Calculated properties

compound  symmetry  system  theory  remark  lowest principal value of the elastic dipole (positive if it expands the crystal) (charge -2, Fermi level at the valence band top) [eV]  middle principal value of the elastic dipole (positive if it expands the crystal) (charge -2, Fermi level at the valence band top) [eV]  highest principal value of the elastic dipole (positive if it expands the crystal) (charge -2, Fermi level at the valence band top) [eV]
hafnon (hafnium(IV) silicate)  -  B_Si-Ti_Hf complex, most stable geometry for each charge state  DFT (r2SCAN)  the pair may not be bound; the supercell may bias an open shell's anisotropy; not checked against measurements  -11.9  -7.8  -6.6
4H-SiC  P63mc  B on Si's site next to a vacancy of Si, in its lowest form at each charge  DD-r²SCAN  the spin is unsure; the pair may not be bound; not checked against measurements  -9.8  -4.5  -0.2